Calculated properties

crystal; case; functional; distance between the H and C atoms that become bonded in the reaction [angstrom]; bond order (Mayer) of the H–C bond formed on going from reactants to products
the product complex of the gas-phase protolysis Pt(CH3)3Cp + HI → Pt(CH3)3I + CpH; singlet; ωB97X-D3(BJ); 1.10; 0.92
transition state of the gas-phase protolysis Pt(CH3)2CpCl + HCl → Pt(CH3)CpCl2 + CH4; singlet pathway, elementary step 1 of 2; ωB97X-D3(BJ); 1.27; 0.51
reactant complex (RC) of the protolysis In(CH3)2F(g) + HF(g) → In(CH3)F2(g) + CH4(g); spin multiplicity 1; ωB97X-D3(BJ); 3.46; 0.00